Computed values

When the Ta_Mo + N_i defect complex in Mo [Im-3m] (108-site cell, d_pair = 2.19 Å, 4 host neighbors in common, CN(N–Mo) = 5) is calculated with RPBE on rescaled r2SCAN geometries (remark: not checked against measurements), the binding energy (positive for attraction) is 0.233 eV.
We ran RPBE on rescaled r2SCAN geometries on interstitial N paired with V substituting for Cu in Cu [Fm-3m] (108-site cell, d_pair = 3.04 Å, 3 host neighbors in common, CN(N–Cu) = 6) (remark: not checked against measurements; may not be converged with the k-mesh) and found that its binding energy (positive for attraction) is -0.036 eV.
When the defect pair of aluminum and off-center fluorine, each replacing one ruthenium atom, in Ru [P63/mmc] (96-site supercell, pair separation 3.19 Å, lattice-site separation 2.65 Å, no common host neighbors, F coordinated by 3 Ru) is calculated with r2SCAN (remark: this method missed its lab check on indium's pairs in Cu and Ag; may include binding to the vacancy beside F; the interaction reaches far, so further shells and periodic images may matter), the binding energy (positive for attraction) is 0.223 eV.